Relaxed structures from a DFT study of these cases:
- trichloro(cyclopentadienyl)hafnium adsorbed on a full inhibitor layer of acetic acid (bound by AcOH → C2H3O2* + ½ H2; 6.7 per nm²) on bare Cu(111)
- the reaction [C2H3O2]* + HfCpCl3 → Cl* + [C2H3O2]Hf(C5H5)Cl2* (HfCpCl3 = trichloro(cyclopentadienyl)hafnium) at a full inhibitor layer of acetic acid (bound by AcOH → C2H3O2* + ½ H2; 6.7 per nm²) on bare Cu(111)
- the reaction HfCpCl3 → Hf(C5H5)Cl2* + Cl* (HfCpCl3 = trichloro(cyclopentadienyl)hafnium) at a full inhibitor layer of acetic acid (bound by AcOH → C2H3O2* + ½ H2; 6.7 per nm²) on bare Cu(111)
- trichloro(cyclopentadienyl)hafnium adsorbed on a full inhibitor layer of acetic acid (bound by AcOH → C2H3O2* + ½ H2; 6.7 per nm²), less one molecule per cell, on bare Cu(111)
- the reaction HfCpCl3 → Hf(C5H5)Cl2* + Cl* (HfCpCl3 = trichloro(cyclopentadienyl)hafnium) at a full inhibitor layer of acetic acid (bound by AcOH → C2H3O2* + ½ H2; 6.7 per nm²), less one molecule per cell, on bare Cu(111)

They can include metastable forms and reference structures, such as a clean host or a free molecule. Learned potentials proposed many of the starting structures, and made any amorphous part.

A slab (C25Cl3Cu108H35HfO20), relaxed in r2SCAN+rVV10 with the first 54 atoms held:
192
Lattice="13.0813 0 0 -6.5407 11.3288 0 0 0 30" pbc="T T F"
Cu 2.907 0 6
Cu 7.267 0 6
Cu 11.628 0 6
Cu 0.727 1.259 6
Cu 5.087 1.259 6
Cu 9.448 1.259 6
Cu -1.454 2.518 6
Cu 2.907 2.518 6
Cu 7.267 2.518 6
Cu 0.727 3.776 6
Cu 5.087 3.776 6
Cu 9.448 3.776 6
Cu -1.454 5.035 6
Cu 2.907 5.035 6
Cu 7.267 5.035 6
Cu -3.634 6.294 6
Cu 0.727 6.294 6
Cu 5.087 6.294 6
Cu -1.454 7.553 6
Cu 2.907 7.553 6
Cu 7.267 7.553 6
Cu -3.634 8.811 6
Cu 0.727 8.811 6
Cu 5.087 8.811 6
Cu -5.814 10.07 6
Cu -1.453 10.07 6
Cu 2.907 10.07 6
Cu 1.454 0 8.056
Cu 5.814 0 8.056
Cu 10.174 0 8.056
Cu -0.727 1.259 8.056
Cu 3.634 1.259 8.056
Cu 7.994 1.259 8.056
Cu 1.454 2.518 8.056
Cu 5.814 2.518 8.056
Cu 10.174 2.518 8.056
Cu -0.727 3.776 8.056
Cu 3.634 3.776 8.056
Cu 7.994 3.776 8.056
Cu -2.907 5.035 8.056
Cu 1.454 5.035 8.056
Cu 5.814 5.035 8.056
Cu -0.727 6.294 8.056
Cu 3.634 6.294 8.056
Cu 7.994 6.294 8.056
Cu -2.907 7.553 8.056
Cu 1.454 7.553 8.056
Cu 5.814 7.553 8.056
Cu -5.087 8.811 8.056
Cu -0.727 8.811 8.056
Cu 3.634 8.811 8.056
Cu -2.907 10.07 8.056
Cu 1.454 10.07 8.056
Cu 5.814 10.07 8.056
Cu 6.512 1.24 10.066
Cu 10.903 1.239 10.133
Cu 4.34 2.49 10.141
Cu 8.734 2.501 10.08
Cu 2.158 3.733 10.087
Cu 6.541 3.744 10.079
Cu 10.895 3.753 10.145
Cu -0.02 4.999 10.123
Cu 4.359 5.012 10.076
Cu 8.692 5.005 10.088
Cu -2.185 6.27 10.072
Cu 2.158 6.286 10.091
Cu 6.517 6.282 10.124
Cu -0.008 7.534 10.055
Cu 4.348 7.538 10.136
Cu 8.691 7.558 10.084
Cu -2.21 8.801 10.128
Cu 2.195 8.798 10.081
Cu -0.026 10.046 10.051
Cu -2.207 11.312 10.123
Cu 2.195 11.31 10.09
Cu 2.165 1.244 10.16
Cu -0.002 2.486 10.169
Cu 6.532 8.794 10.153
Cu -4.385 10.048 10.168
Cu 4.361 10.059 10.152
Cu 6.539 11.309 10.191
Cu 2.895 5.028 12.019
Cu 9.435 6.265 12.008
Cu 0.721 8.81 12.02
Cu 0.707 11.279 12.013
Cu 9.425 1.251 12.125
Cu 7.276 2.436 12.056
Cu 5.118 3.743 12.094
Cu 9.407 3.798 12.149
Cu 7.243 4.981 12.128
Cu 0.706 6.293 12.107
Cu -1.443 7.532 12.071
Cu -1.431 10.035 12.131
Cu 5.109 1.238 12.169
Cu 11.62 2.519 12.176
Cu 2.937 2.551 12.2
Cu 0.725 3.791 12.168
Cu -1.516 5.024 12.173
Cu 5.015 6.268 12.158
Cu 2.844 7.519 12.154
Cu 7.265 7.471 12.166
Cu -3.62 8.746 12.2
Cu 5.059 8.777 12.156
Cu 7.251 10.011 12.242
Cu 2.856 10.052 12.161
Cu -3.623 11.292 12.154
Cu 5.045 11.327 12.208
Cu 0.752 1.244 12.254
O 8.395 1.709 13.838
O 6.154 4.164 13.838
O -0.331 7.144 13.773
O 1.119 4.284 14.05
O -0.897 10.18 14.014
O 11.361 0.22 14.15
O 5.508 1.097 14.105
O 11.557 2.453 14.118
O 3.099 3.226 14.111
O 9.025 3.838 14.122
O 4.859 5.962 14.127
O 7.713 6.936 14.056
O 2.5 7.621 14.092
O -3.447 8.1 14.093
O 5.118 8.752 14.088
O 2.327 9.863 14.057
O -3.615 11.326 14.087
O 1.057 1.229 14.224
O -1.623 5.362 14.155
O 7.116 9.757 14.204
C 8.609 2.747 14.565
C 2.156 3.877 14.645
C 5.542 5.02 14.575
C -0.909 6.301 14.554
C 8.754 7.375 14.632
C 2.397 8.745 14.647
C -0.897 11.288 14.626
C 2.041 0.625 14.726
C 11.476 1.345 14.709
C 6.098 9.224 14.719
C 8.292 2.592 16.019
H 9.417 5.944 16.013
C -0.675 6.511 16.018
H 7.206 2.529 16.105
C 2.277 4.249 16.098
C 5.676 4.847 16.056
H 2.575 5.301 16.136
C 8.97 6.942 16.055
C 2.302 8.773 16.15
C -0.669 11.209 16.11
C 2.237 0.666 16.22
C 11.516 1.352 16.214
H 0.4 6.479 16.194
C 6.029 9.116 16.219
H 5.36 3.84 16.329
H 6.729 4.944 16.323
H -1.028 7.509 16.285
H 0.399 11.046 16.278
H 3.204 1.134 16.417
H 8.698 1.654 16.392
H 1.243 8.741 16.419
H 12.467 0.916 16.521
H 5.77 8.091 16.488
H 2.724 9.698 16.539
H -1.218 10.354 16.505
H 10.723 0.721 16.615
H 5.574 0.801 16.607
H 11.434 2.365 16.603
H 8.662 3.431 16.604
H 3.027 3.648 16.605
H 1.307 4.149 16.584
H 5.084 5.587 16.589
H -1.18 5.753 16.612
H 8.021 6.872 16.583
H -3.433 7.618 16.571
H 2.802 7.907 16.581
H 5.226 9.764 16.574
H -4.266 10.97 16.595
H 1.453 1.226 16.722
H 6.967 9.409 16.686
H -0.298 9.405 18.523
H -2.384 11.1 18.539
Cl 8.635 0.184 18.983
Cl 5.743 2.542 19.006
C -0.751 9.849 19.395
C -1.848 10.741 19.404
Hf 6.671 0.715 20.137
C -0.312 9.682 20.733
C -2.087 11.126 20.747
H 3.697 0.492 21.08
H 0.526 9.079 21.051
C -1.144 10.463 21.568
Cl 7.421 1.617 22.156
H -1.053 10.564 22.638

A slab (C25Cl3Cu108H35HfO20), relaxed in r2SCAN+rVV10 with the first 54 atoms held:
192
Lattice="13.0813 0 0 -6.5407 11.3288 0 0 0 30" pbc="T T F"
Cu 2.907 0 6
Cu 7.267 0 6
Cu 11.628 0 6
Cu 0.727 1.259 6
Cu 5.087 1.259 6
Cu 9.448 1.259 6
Cu -1.454 2.518 6
Cu 2.907 2.518 6
Cu 7.267 2.518 6
Cu 0.727 3.776 6
Cu 5.087 3.776 6
Cu 9.448 3.776 6
Cu -1.454 5.035 6
Cu 2.907 5.035 6
Cu 7.267 5.035 6
Cu -3.634 6.294 6
Cu 0.727 6.294 6
Cu 5.087 6.294 6
Cu -1.454 7.553 6
Cu 2.907 7.553 6
Cu 7.267 7.553 6
Cu -3.634 8.811 6
Cu 0.727 8.811 6
Cu 5.087 8.811 6
Cu -5.814 10.07 6
Cu -1.453 10.07 6
Cu 2.907 10.07 6
Cu 1.454 0 8.056
Cu 5.814 0 8.056
Cu 10.174 0 8.056
Cu -0.727 1.259 8.056
Cu 3.634 1.259 8.056
Cu 7.994 1.259 8.056
Cu 1.454 2.518 8.056
Cu 5.814 2.518 8.056
Cu 10.174 2.518 8.056
Cu -0.727 3.776 8.056
Cu 3.634 3.776 8.056
Cu 7.994 3.776 8.056
Cu -2.907 5.035 8.056
Cu 1.454 5.035 8.056
Cu 5.814 5.035 8.056
Cu -0.727 6.294 8.056
Cu 3.634 6.294 8.056
Cu 7.994 6.294 8.056
Cu -2.907 7.553 8.056
Cu 1.454 7.553 8.056
Cu 5.814 7.553 8.056
Cu -5.087 8.811 8.056
Cu -0.727 8.811 8.056
Cu 3.634 8.811 8.056
Cu -2.907 10.07 8.056
Cu 1.454 10.07 8.056
Cu 5.814 10.07 8.056
Cu 6.515 1.244 10.065
Cu 10.902 1.242 10.139
Cu 4.342 2.49 10.14
Cu 8.734 2.501 10.083
Cu 2.159 3.735 10.086
Cu 6.542 3.748 10.078
Cu 10.896 3.757 10.145
Cu -0.019 5.001 10.121
Cu 4.361 5.014 10.077
Cu 8.692 5.008 10.084
Cu -2.183 6.27 10.071
Cu 2.16 6.288 10.089
Cu 6.518 6.284 10.124
Cu -0.005 7.539 10.054
Cu 4.35 7.54 10.139
Cu 8.693 7.561 10.083
Cu -2.211 8.804 10.125
Cu 2.195 8.801 10.086
Cu -0.025 10.046 10.053
Cu -2.204 11.313 10.123
Cu 2.201 11.313 10.093
Cu 2.169 1.246 10.154
Cu -0.003 2.49 10.164
Cu 6.531 8.796 10.151
Cu -4.383 10.051 10.17
Cu 4.361 10.06 10.156
Cu 6.537 11.31 10.183
Cu 2.897 5.029 12.017
Cu 9.438 6.266 12.003
Cu 0.721 8.818 12.033
Cu 0.711 11.288 12.005
Cu 9.415 1.256 12.144
Cu 7.276 2.441 12.06
Cu 5.118 3.743 12.093
Cu 9.407 3.799 12.141
Cu 7.243 4.982 12.13
Cu 0.711 6.293 12.096
Cu -1.447 7.533 12.059
Cu -1.436 10.035 12.133
Cu 11.584 0 12.212
Cu 0.752 1.247 12.226
Cu 5.111 1.235 12.169
Cu 11.618 2.522 12.175
Cu 2.94 2.551 12.196
Cu 0.727 3.792 12.166
Cu -1.512 5.025 12.183
Cu 5.017 6.269 12.164
Cu 2.846 7.522 12.154
Cu 7.266 7.475 12.16
Cu -3.621 8.748 12.208
Cu 5.061 8.781 12.164
Cu 7.253 10.017 12.235
Cu 2.854 10.056 12.169
Cu -3.619 11.295 12.158
O -0.304 7.155 13.739
O 6.162 4.148 13.839
O 8.491 1.699 13.914
O 1.141 4.304 14.042
O 7.716 6.919 14.044
O -0.917 10.143 14.021
O 2.938 0.043 14.095
O 5.588 1.064 14.081
O 11.562 2.458 14.117
O 3.112 3.229 14.108
O 9.038 3.863 14.103
O 4.87 5.948 14.134
O 2.526 7.612 14.095
O -3.439 8.073 14.099
O 5.152 8.743 14.099
O 2.353 9.852 14.072
O 11.393 0.223 14.157
O 1.052 1.252 14.179
O -1.586 5.378 14.174
O 7.147 9.757 14.195
C -0.878 6.331 14.545
C 8.675 2.769 14.59
C 2.178 3.897 14.638
C 5.551 5.002 14.578
C 8.77 7.326 14.621
C -0.791 11.258 14.607
C 2.035 0.668 14.708
C 11.502 1.35 14.711
C 2.452 8.735 14.659
C 6.147 9.199 14.719
H 9.432 5.813 15.904
C -0.642 6.599 15.999
C 9.009 6.816 16.014
C -0.336 11.213 16.035
H 0.754 11.301 16.022
C 8.396 2.674 16.061
C 2.312 4.288 16.085
C 5.688 4.829 16.059
H 2.65 5.328 16.103
C 2.155 0.706 16.206
C 11.572 1.365 16.215
H 7.316 2.588 16.183
H 0.433 6.556 16.179
H -0.972 7.62 16.209
C 2.445 8.762 16.164
C 6.125 9.056 16.218
H 5.372 3.822 16.336
H 6.741 4.929 16.321
H 3.203 0.763 16.494
H -0.519 1.012 16.5
H 8.84 1.768 16.469
H 5.648 8.115 16.489
H 1.412 8.838 16.512
H 2.979 9.641 16.521
H -0.588 10.258 16.49
H 5.798 0.715 16.609
H 10.839 0.676 16.635
H 1.605 1.543 16.631
H 11.425 2.371 16.602
H 8.761 3.55 16.592
H 3.038 3.665 16.602
H 1.339 4.237 16.573
H 5.099 5.572 16.591
H -1.165 5.882 16.627
H 8.071 6.74 16.56
H -3.369 7.446 16.551
H 2.891 7.854 16.566
H 7.131 9.107 16.632
H 5.53 9.872 16.632
H -4.806 11.101 16.589
H -2.73 9.849 17.241
C -2.823 9.589 18.287
H -1.19 8.105 18.591
Cl 4.466 1.663 19.037
C -2.019 8.665 18.996
H -4.513 10.874 18.962
C -3.774 10.124 19.194
Cl 0.678 10.501 19.349
Hf -1.542 10.905 19.96
C -2.46 8.639 20.339
C -3.549 9.539 20.459
H -2.028 8.059 21.142
H -4.086 9.762 21.368
Cl -1.418 11.318 22.253

A slab (C25Cl3Cu108H35HfO20), relaxed in r2SCAN+rVV10 with the first 54 atoms held:
192
Lattice="13.0813 0 0 -6.5407 11.3288 0 0 0 30" pbc="T T F"
Cu 2.907 0 6
Cu 7.267 0 6
Cu 11.628 0 6
Cu 0.727 1.259 6
Cu 5.087 1.259 6
Cu 9.448 1.259 6
Cu -1.454 2.518 6
Cu 2.907 2.518 6
Cu 7.267 2.518 6
Cu 0.727 3.776 6
Cu 5.087 3.776 6
Cu 9.448 3.776 6
Cu -1.454 5.035 6
Cu 2.907 5.035 6
Cu 7.267 5.035 6
Cu -3.634 6.294 6
Cu 0.727 6.294 6
Cu 5.087 6.294 6
Cu -1.454 7.553 6
Cu 2.907 7.553 6
Cu 7.267 7.553 6
Cu -3.634 8.811 6
Cu 0.727 8.811 6
Cu 5.087 8.811 6
Cu -5.814 10.07 6
Cu -1.453 10.07 6
Cu 2.907 10.07 6
Cu 1.454 0 8.056
Cu 5.814 0 8.056
Cu 10.174 0 8.056
Cu -0.727 1.259 8.056
Cu 3.634 1.259 8.056
Cu 7.994 1.259 8.056
Cu 1.454 2.518 8.056
Cu 5.814 2.518 8.056
Cu 10.174 2.518 8.056
Cu -0.727 3.776 8.056
Cu 3.634 3.776 8.056
Cu 7.994 3.776 8.056
Cu -2.907 5.035 8.056
Cu 1.454 5.035 8.056
Cu 5.814 5.035 8.056
Cu -0.727 6.294 8.056
Cu 3.634 6.294 8.056
Cu 7.994 6.294 8.056
Cu -2.907 7.553 8.056
Cu 1.454 7.553 8.056
Cu 5.814 7.553 8.056
Cu -5.087 8.811 8.056
Cu -0.727 8.811 8.056
Cu 3.634 8.811 8.056
Cu -2.907 10.07 8.056
Cu 1.454 10.07 8.056
Cu 5.814 10.07 8.056
Cu 8.703 0.007 10.099
Cu 2.148 1.231 10.085
Cu 6.563 1.25 10.095
Cu 10.904 1.252 10.125
Cu 4.362 2.528 10.069
Cu 8.7 2.517 10.084
Cu 6.536 3.732 10.084
Cu 2.149 3.781 10.095
Cu 10.892 3.76 10.142
Cu 4.35 5.03 10.12
Cu 8.704 5.009 10.109
Cu -2.198 6.286 10.135
Cu 6.531 6.267 10.091
Cu -0.003 7.521 10.107
Cu 4.344 7.543 10.118
Cu 8.714 7.541 10.086
Cu -2.198 8.798 10.082
Cu 2.163 8.774 10.075
Cu 6.531 8.797 10.113
Cu -4.388 10.049 10.132
Cu 0.017 10.077 10.091
Cu 4.374 10.074 10.089
Cu -2.181 11.321 10.062
Cu 0.014 2.493 10.18
Cu -0.021 4.997 10.162
Cu 2.161 6.262 10.154
Cu 6.521 11.314 10.224
Cu 5.073 1.309 12.015
Cu 2.928 2.502 12.018
Cu -1.452 10.1 12.043
Cu 2.872 10.061 12.019
Cu 9.401 1.285 12.093
Cu -1.442 2.511 12.146
Cu 5.101 3.752 12.13
Cu 9.395 3.751 12.126
Cu 7.224 4.93 12.08
Cu 9.355 6.237 12.137
Cu 5.084 6.328 12.128
Cu -1.475 7.55 12.126
Cu 2.881 7.514 12.146
Cu 7.251 7.508 12.09
Cu -3.639 8.766 12.129
Cu 0.739 8.813 12.112
Cu 5.041 8.838 12.101
Cu -3.595 11.312 12.061
Cu 7.34 0.01 12.225
Cu 0.774 3.73 12.235
Cu -1.517 5.042 12.185
Cu 2.942 5.007 12.174
Cu 0.7 6.254 12.185
Cu 7.236 9.996 12.232
Cu 11.549 0.023 12.303
Cu 0.795 1.184 12.279
O 6.237 1.077 13.56
O 8.876 2.606 13.726
O 6.332 4.271 13.848
O 2.376 8.482 13.879
Cl -0.691 9.066 13.911
O 8.542 6.515 14.018
O 4.939 8.975 14.037
Cu 2.971 11.246 14.04
O -3.29 11.26 13.967
O -1.368 2.558 14.082
O 3.142 4.711 14.123
O -1.628 5.492 14.108
O 0.472 6.269 14.146
O 5.461 6.32 14.07
O -3.461 8.468 14.069
O 1.18 3.632 14.188
O 7.111 9.468 14.176
O 1.259 0.901 14.251
O 11.557 0.36 14.466
H 4.189 2.153 14.573
C 5.946 5.273 14.551
C -3.965 7.476 14.634
C 2.272 0.293 14.684
C 2.212 4.101 14.727
C -0.604 5.934 14.708
C 5.995 9.182 14.687
C 5.974 1.021 14.805
C 11.849 1.551 14.818
C 8.958 2.523 14.981
C 2.353 8.74 15.1
C 4.923 1.925 15.343
H 8.649 4.6 15.268
O 2.308 9.963 15.515
O 6.619 0.251 15.551
O 8.985 1.38 15.564
H 5.413 2.853 15.62
H 2.174 6.699 15.589
C 9.128 3.766 15.776
H 10.202 3.98 15.761
C 6.11 5.23 16.043
H 0.062 2.578 16.101
C -3.899 7.435 16.135
C 2.445 7.624 16.085
C -4.184 11.242 16.136
H 4.476 1.508 16.238
C -0.72 1.831 16.199
C 2.372 3.898 16.214
C -0.703 6.141 16.193
C 5.88 9.016 16.174
H -4.728 10.302 16.225
H 6.915 5.92 16.303
H 2.43 2.828 16.418
H 6.373 4.25 16.429
H -0.912 7.2 16.37
H 3.491 7.555 16.398
H 6.039 7.961 16.408
H -3.154 11.05 16.431
H 5.196 5.594 16.514
H 9.321 6.418 16.496
H 8.238 7.812 16.533
H -3.102 8.084 16.492
H 4.873 9.272 16.48
H 3.269 4.384 16.587
H -1.5 5.543 16.628
H -0.337 0.936 16.68
H 1.496 4.276 16.74
H 0.244 5.925 16.68
H 6.6 9.617 16.725
H 1.888 0.65 16.786
H 11.555 2.249 16.804
H 8.776 3.64 16.798
H 1.819 7.818 16.955
H 4.489 11.223 17.014
Hf 7.995 0.038 17.12
Cl -0.151 9.649 17.729
C 3.807 11.205 17.845
Cl 6.791 2.009 17.944
H 3.363 9.036 18.08
H 10.051 2.036 18.32
C 3.196 10.053 18.389
C 9.825 1.001 18.521
C 2.307 10.467 19.403
C 8.902 0.538 19.486
H 1.66 9.824 19.977
H 8.305 1.157 20.133

A slab (C25Cl3Cu108H35HfO20), relaxed in r2SCAN+rVV10 with the first 54 atoms held:
192
Lattice="13.0813 0 0 -6.5407 11.3288 0 0 0 30" pbc="T T F"
Cu 2.907 0 6
Cu 7.267 0 6
Cu 11.628 0 6
Cu 0.727 1.259 6
Cu 5.087 1.259 6
Cu 9.448 1.259 6
Cu -1.454 2.518 6
Cu 2.907 2.518 6
Cu 7.267 2.518 6
Cu 0.727 3.776 6
Cu 5.087 3.776 6
Cu 9.448 3.776 6
Cu -1.454 5.035 6
Cu 2.907 5.035 6
Cu 7.267 5.035 6
Cu -3.634 6.294 6
Cu 0.727 6.294 6
Cu 5.087 6.294 6
Cu -1.454 7.553 6
Cu 2.907 7.553 6
Cu 7.267 7.553 6
Cu -3.634 8.811 6
Cu 0.727 8.811 6
Cu 5.087 8.811 6
Cu -5.814 10.07 6
Cu -1.453 10.07 6
Cu 2.907 10.07 6
Cu 1.454 0 8.056
Cu 5.814 0 8.056
Cu 10.174 0 8.056
Cu -0.727 1.259 8.056
Cu 3.634 1.259 8.056
Cu 7.994 1.259 8.056
Cu 1.454 2.518 8.056
Cu 5.814 2.518 8.056
Cu 10.174 2.518 8.056
Cu -0.727 3.776 8.056
Cu 3.634 3.776 8.056
Cu 7.994 3.776 8.056
Cu -2.907 5.035 8.056
Cu 1.454 5.035 8.056
Cu 5.814 5.035 8.056
Cu -0.727 6.294 8.056
Cu 3.634 6.294 8.056
Cu 7.994 6.294 8.056
Cu -2.907 7.553 8.056
Cu 1.454 7.553 8.056
Cu 5.814 7.553 8.056
Cu -5.087 8.811 8.056
Cu -0.727 8.811 8.056
Cu 3.634 8.811 8.056
Cu -2.907 10.07 8.056
Cu 1.454 10.07 8.056
Cu 5.814 10.07 8.056
Cu 6.55 8.782 10.044
Cu 4.357 0.001 10.082
Cu 8.699 0.015 10.092
Cu 13.057 0.011 10.13
Cu 10.898 1.249 10.15
Cu 2.167 1.268 10.125
Cu 6.541 1.264 10.102
Cu 0.007 2.508 10.148
Cu 4.345 2.518 10.111
Cu 8.701 2.509 10.106
Cu 6.531 3.729 10.077
Cu 4.343 5.017 10.123
Cu 8.712 4.998 10.11
Cu -2.19 6.284 10.14
Cu 6.535 6.257 10.082
Cu -0.002 7.535 10.113
Cu 4.336 7.527 10.102
Cu 8.723 7.536 10.092
Cu -2.199 8.795 10.092
Cu 2.158 8.772 10.085
Cu -4.361 10.057 10.097
Cu 0.005 10.08 10.084
Cu 4.374 10.073 10.061
Cu 2.153 3.776 10.16
Cu 10.896 3.773 10.15
Cu -0.012 5.016 10.161
Cu 2.171 6.271 10.169
Cu 5.087 8.802 12.007
Cu 7.254 10.04 12.042
Cu 2.904 10.059 12.004
Cu 9.41 1.243 12.144
Cu 5.07 1.261 12.072
Cu 11.628 2.5 12.136
Cu 5.123 3.747 12.117
Cu 9.411 3.729 12.146
Cu 7.245 4.919 12.073
Cu 9.363 6.224 12.139
Cu 5.087 6.318 12.117
Cu 7.25 7.49 12.064
Cu -1.473 7.553 12.128
Cu 0.756 8.851 12.136
Cu -1.47 10.078 12.055
Cu -3.621 11.293 12.076
Cu 7.305 0.036 12.163
Cu 0.737 1.2 12.193
Cu 2.937 2.526 12.169
Cu 0.716 3.759 12.229
Cu -1.498 5.067 12.212
Cu 2.935 5.053 12.205
Cu 0.741 6.306 12.18
Cu 2.916 7.586 12.202
Cu -3.654 8.751 12.159
Cu 5.013 11.299 12.291
O 6.158 1.005 13.684
O 6.556 9.112 13.672
O 8.986 2.533 13.765
O 6.295 4.241 13.812
O 8.701 6.357 14.04
Cl -0.705 9.063 13.955
Cu 2.427 11.137 14.013
O -3.607 11.17 13.994
O 0.919 0.794 14.135
O -1.396 2.482 14.065
O 3.213 2.699 14.112
O -1.501 5.633 14.133
O 5.546 6.338 14.058
O 0.609 6.387 14.136
O 3.051 8.346 14.136
O -3.679 8.479 14.128
O 0.545 3.574 14.21
O 3.086 4.931 14.168
O 5.105 10.695 14.292
C 5.951 5.25 14.529
C 5.792 9.687 14.54
C 1.924 0.226 14.638
C -0.425 2.959 14.717
C 3.106 3.803 14.721
C -0.46 6.077 14.714
C -3.996 7.393 14.667
C 6.209 0.677 14.905
C 9.295 2.47 14.993
H 10.201 4.338 15.3
C 2.762 8.631 15.311
O 7.296 0.206 15.358
H 4.291 1.426 15.353
O 9.499 1.35 15.572
H 8.48 4.316 15.558
C 9.391 3.75 15.74
H 5.703 7.952 15.718
O 2.614 9.864 15.68
C 5.022 0.748 15.776
H 2.354 6.636 15.809
H -1.938 11.068 15.763
C 5.792 9.026 15.88
C 6.058 5.125 16.018
C -4.618 11.302 16.124
C -0.46 2.769 16.207
C 3.021 3.733 16.223
C -0.532 6.293 16.2
C -3.924 7.329 16.171
H 6.205 4.094 16.331
C 2.634 7.548 16.33
H -4.13 10.352 16.335
H 6.915 5.715 16.35
H -0.548 7.369 16.392
H 6.744 9.219 16.373
H 0.268 2.001 16.463
H 11.639 2.428 16.517
H 2.177 3.099 16.488
H 5.168 5.548 16.482
H 9.321 6.309 16.512
H -3.132 7.984 16.531
H 4.988 9.402 16.493
H -5.631 11.311 16.519
H 2.496 0.757 16.623
H 3.922 3.271 16.631
H -1.421 5.836 16.628
H 8.211 7.68 16.586
H -0.184 3.683 16.727
H 2.886 4.718 16.661
H 0.364 5.896 16.677
H 5.303 0.989 16.796
H 9.535 3.595 16.805
H 3.615 7.395 16.789
Hf 8.525 0.082 17.137
H 11.597 0.101 17.106
H 1.924 7.822 17.109
Cl 7.301 2.112 17.774
C 10.882 0.038 17.913
Cl 0.227 9.89 17.859
H 3.969 9.172 18.154
H 10.492 2.179 18.38
C 3.755 10.188 18.44
C 10.291 1.137 18.572
C 2.814 10.567 19.42
C 9.349 0.641 19.5
H 2.175 9.898 19.972
H 8.702 1.237 20.122
